DFT results

formula & symmetry & functional & remark & enthalpy of formation [eV atom⁻¹] & experimental value \\
\hline
InGa5N5Sb & P3m1 & PBEsol & - & -0.26 & - \\
InB$_3$As$_2$Sb$_2$ & No. 115 & MS0 & - & 0.26 & - \\
Ca4NSbTe & Cmcm & SOGGA11 & doubtful: it includes the strain energy of another functional's geometry & -1.21 & - \\
Zr$_6$C$_5$ & No. 12 & MACE-MPA-0 (machine-learned potential) & - & -0.87 & - \\
Rh$_2$Zr$_3$Cd & No. 69 & r2SCAN & - & -0.25 & - \\
AgCuZnPbTe$_4$ & No. 82 & PBEsol & - & -0.11 & - \\
ScHf4Ti & Amm2 & AM05 & doubtful: it includes the strain energy of another functional's geometry & 0.02 & - \\
Ru$_3$Rh$_2$Al$_5$ & No. 10 & r2SCAN+rVV10 & - & -0.92 & - \\
KSr$_4$ & No. 166 & PET-OMAD-S (machine-learned potential) & - & 0.07 & - \\
AuCuCl$_6$ & No. 148 & PET-MAD-S 1.6 (machine-learned potential) & - & -0.38 & - \\
Zr2NbSb & Ama2 & PBEsol & - & -0.39 & - \\
RbBa$_2$O$_6$At & No. 148 & HSE06 & - & -1.68 & - \\
ordered Hg$_{0.5}$Zn$_{0.5}$Se & No. 156 & r2SCAN & - & -0.51 & - \\
Ca$_2$Ag$_3$ & No. 71 & optB88-vdW & doubtful: it includes the strain energy of another functional's geometry & -0.37 & - \\
Be$_3$Hg$_2$SSe$_4$ & No. 160 & BEEF-vdW & - & -0.39 & - \\
Ag2B & Pnnm & r2SCAN & - & 0.82 & - \\
ordered Sn$_{0.5}$Si$_{1.5}$GeN$_4$ & No. 6 & PET-OMAD-S+D3(BJ) (machine-learned potential) & - & -0.66 & - \\
ordered GaAs$_{0.25}$P$_{0.25}$Sb$_{0.5}$ & No. 82 & PET-OMat-S (machine-learned potential) & - & -0.23 & - \\
BeO & F-43m & RPA@r2SCAN & - & -3.07 & BeO (P63mc): formation enthalpy = -610 kJ/mol (298 K) \\
Bi$_7$SbO$_{12}$ & No. 1 & PBEsol & - & -1.24 & - \\
CsIF$_2$ & No. 194 & r2SCAN+D3(BJ) & doubtful: it includes the strain energy of another functional's geometry & -2.09 & - \\
Li$_2$MgCl$_4$ & No. 65 & r2SCAN+D3(BJ) & - & -2.18 & - \\
ZrRh$_2$Ga & No. 139 & HSE06 & - & -1.13 & - \\
LaY$_2$NO$_2$ & No. 164 & BEEF-vdW & - & -2.57 & - \\